Calculated properties

Crystal	Symmetry	System	Theory	Remark	Result
SbVO4	P21/c	-	GGA-PBEsol	not the ground state; without LO-TO splitting	highest Γ-point phonon frequency 670 cm-1
RuTlOCl4	-	S substituting for Cl in a sheet, 1 in 16	GGA-PBEsol	-	unit-cell edge length a 3.646 angstrom; lattice constant b 6.954 angstrom; thickness excluding van der Waals radii 3.620 angstrom; ⟨d_NN⟩ at the dopant site 2.246 angstrom; ΔA_atom/A_atom -1.418 %
monoclinic Nb2NiGe2	C2/m	(100) surface plane, 17.1-Å-thick slab	GGA-PBEsol	-	electron work function 4.26 eV
tetragonal BaZn2Si2	I4/mmm	-	r²SCAN	-	atomic volume 20.4 Å³ per atom
tetragonal Ti2Mn2Co2GaAl	P-4m2	neutral antisite aluminum on the cobalt sublattice, supercell of 32 atoms	r2SCAN+rVV10	doubtful	electronic DOS in a window of about ±0.4 eV centered on the Fermi energy 0.779 states/eV per atom; spin polarization near the Fermi level -33.67 %; total magnetization of the cell 29.73 Bohr magnetons; maximum local spin moment 3.472 Bohr magnetons
cubic Ba4Fe3PbO12	Im-3m	-	r²SCAN	-	unit-cell edge length a 8.055 angstrom
orthorhombic Cs2PtCl2Br2	Pmm2	-	r²SCAN	doubtful	average electron effective mass 1.05 m₀
LiRuO3	P21/m	-	r2SCAN+rVV10	-	atomic volume 11.2 Å³ per atom